Calculated properties

formula, space group, case, theory, DOS near EF (about ±0.4 eV) [states/eV per atom]
tetragonal Ca₂Pd₃AuAs₄, P-4m2, -, DFT (LDA), 0.363
Cr3Si-type Ti₃Pt, -, "cadmium substituting for titanium (CdTi), 16.7% Cd substitution", DFT (LDA), 1.078